amorphous InGaZnO4 of low density (4.75 g/cm³), O atom (bonded to 1 In, 1 Ga and 1 Zn; to 2 In, 1 Ga and 1 Zn without the defect; 2.79 Å from the defect) at an O vacancy holding one H (charge -1; as H on metal; the missing O was bonded to 3 In; nearest metals In at 1.6 Å, In at 1.9 Å, In at 2.1 Å, Zn at 3.0 Å and Zn at 3.3 Å) by r²SCAN (remark: such values missed their lab check; a learned potential made the glass; it may ionize in a larger cell; metals trap two of the electrons, and in HSE06 such forms are almost never as stable as charge +1) → C_Q (e²qQ/h) of ¹⁷O 4.39 MHz, η (EFG) 0.86